First-principles data

Formula	Symmetry	Functional	Result
Cs1 S3 Sn1 Tl1	#2	r²SCAN+rVV10	closest Sn–S contact distance 2.34 Å; closest Tl–S contact distance 3.00 Å; closest Cs–S contact distance 3.47 Å
Ag1 P1 Sc4	#216	r²SCAN	closest Sc–P contact distance 2.62 Å; closest Sc–Ag contact distance 2.94 Å
H5 K2 Na1 Zn1	#140	r²SCAN	closest Zn–H contact distance 1.63 Å; closest Na–H contact distance 2.62 Å; closest K–H contact distance 2.64 Å
TaVSe3	C2/m	r²SCAN+rVV10	closest Ta–Se contact distance 2.54 Å; closest V–Se contact distance 2.54 Å
C₂₀H₁₈CoN₆O₁₀	#2	r²SCAN+rVV10	closest Co–O contact distance 2.08 Å
Cu1 Ni1 O6 Pu1	#102	r²SCAN+U	closest Cu–O contact distance 1.96 Å; closest Ni–O contact distance 1.98 Å; closest Pu–O contact distance 2.00 Å
Cs2 I4 Tl1	#139	r²SCAN+rVV10	closest Tl–I contact distance 3.01 Å; closest Cs–I contact distance 3.76 Å
Au4 P8 Si1	#88	r²SCAN	d_NN(P–P) 2.18 Å; closest Si–P contact distance 2.27 Å; closest Au–P contact distance 2.37 Å